Calculated properties

DFT (PBEsol) gives the band of the Si-O stretch of OH bonded to Si (mixed with the motion of the slab's own bonds; the higher in wavenumber of 2 such; one mode per cell) at the reacting site before the step O-H* + O-HfCl3* → (O)2HfCl2* + HCl (earlier: HfCl4 binds at O-H and loses Cl as HCl) on amorphous SiO2 with 4.1 OH/nm² (cell area 1.5 nm²) (remark: such values missed their lab check in r2SCAN+rVV10; one small patch, and a learned potential made the glass) a harmonic vibrational frequency of 1039 1/cm.
DFT (PBEsol) predicts that the band of the symmetric Ge-H stretch of GeH3 bonded to Si (one mode per cell) at the reacting site after the step GeH4(g) → GeH3* + H* (at an adatom and the nearest rest atom (bare Si and bare Si)) on clean Si(111)-2×2 with adatoms (cell area 1.5 nm²) (remark: the product may have lower forms) has a harmonic vibrational frequency of 2058 1/cm.